Computed values

[r²SCAN] the fcc Cu(111) / Mo-terminated W5Si3-type Mo5Si3(110) junction, listed from the bottom up, matched at 12:2 surface cells, strained by up to 1.9%, close-packed rows parallel (remark: an idealized interface): interlayer distance, lower Cu to upper Mo₅Si₃ = 1.73 Å, minimum Cu-Si interatomic distance, lower Cu to upper Mo₅Si₃ = 2.32 Å, minimum Cu-Mo interatomic distance, lower Cu to upper Mo₅Si₃ = 2.52 Å
[HSE06 ΔSCF on r2SCAN geometries] diamond-cubic germanium, substitutional As dopant adjacent to a substitutional B dopant, at the measured lattice, charge 0, atom: Ge with 3 Ge at 2.45 to 2.47 Å and 1 As at 2.52 Å, 2.5 Å from the defect (remark: such values missed their lab check; one k-point can split like atoms by about 0.3 eV): Ge 2p core-electron binding energy shift (ΔCEBE) relative to the pristine lattice = 0.32 eV
[HSE06] wurtzite-structure AlN with 16.7% of its cation sites occupied by La, stress-free, one quasi-random Al40La8N48 cell, single domain (remark: the same calculation in r2SCAN+rVV10 missed its lab check): piezoelectric coefficient d33 = 5.9 pm/V, piezoelectric coefficient d31 = -2.9 pm/V, piezoelectric coefficient d15 = -6.7 pm/V, d33,f of a substrate-clamped film along the c axis = 3.88 pm/V
[r2SCAN+rVV10//rev-vdW-DF2] the reaction Al(iPr-amd)* → Al* + iPr-amd* on Cu(111), iPr-amd: N,N'-diisopropylacetamidinate (remark: the same calculation in rev-vdW-DF2 missed its lab check): energy barrier for the surface reaction from the adsorbed initial state = 1.93 eV